[r2SCAN] CaSiO3 (Imma): convex hull distance ΔE_hull = 194 meV/atom, energy of cohesion = 6.14 eV atom⁻¹, volumetric mass density = 4.24 g/cm3; vs experimental value: CaSiO3 (wollastonite, P-1): density = 2.9 g/cm³ (specific gravity)
[r2SCAN+rVV10] rhombohedral PrRbSe2 (R-3m): me* = 0.53 m0
[HSE06] tetragonal Al2BiTe4 (I4/m): calculated lowest direct bandgap = 1.35 eV
[r2SCAN] tetragonal Ag2Cd4Na (I4/mmm): imaginary part of the interband dielectric function at 3 eV = 5.5, imaginary part of the interband dielectric function at 5 eV = 2.0
[r2SCAN] La8Y2Mg (C2/m): mean net atomic charge of La from Bader analysis = 0.15 e, mean net atomic charge of Y from Bader analysis = -0.22 e, mean net atomic charge of Mg from Bader analysis = -0.76 e
[r2SCAN] hexagonal Ga2Hf6Zn (P-62m): magnitude of the Ga quadrupole coupling constant = 39.4 MHz, highest nuclear quadrupole resonance frequency of gallium = 19.7 MHz
[r2SCAN+U] MnPdIrO6 (P-31c): atomic volume = 10.8 Å3/atom
[r2SCAN] cubic CoHfPdZn (F-43m): second-order elastic constant C11 = 204 GPa, second-order elastic constant C12 = 134 GPa, second-order elastic constant C44 = 80.9 GPa
[r2SCAN+U] BaCu3Ti4O12 (Im-3): number of electrons in occupied 5p states per Ba atom = 5.8, VBM-referenced center of mass of the occupied Ba 5p partial DOS = -9.60 eV, number of electrons in occupied 3d states per Cu atom = 9.2, VBM-referenced center of mass of the occupied Cu 3d partial DOS = -3.26 eV, number of electrons in occupied 3d states per Ti atom = 1.9, VBM-referenced center of mass of the occupied Ti 3d partial DOS = -3.32 eV
[r2SCAN] tetragonal AuLa2Pt3Sn4 (P-4m2): volume-normalized absorption cross section of a small nanosphere in water (400–700 nm) = 20 μm²/μm³, volume-normalized absorption cross section of a small nanosphere in water (700–1350 nm) = 7.2 μm²/μm³
[r2SCAN + SOC] orthorhombic CrF8GaNa2 (Cmmm): orbital moment μL of Cr for b-axis magnetisation = -0.027 Bohr magnetons, orbital contribution to the Cr magnetic moment with spins oriented along the a axis = -0.029 Bohr magnetons
[r2SCAN+rVV10] Cs2RbYCl6 (Pmmn): electron DOS effective mass = 0.68 m0, electron effective density of states (Nc) at 300 K = 1.4e+19 cm^-3, spacing of the two lowest CBs = 0.03 eV, mh* = 4.1 m0, mdh* = 9.3 m0, Nv at 300 K = 7.2e+20 cm^-3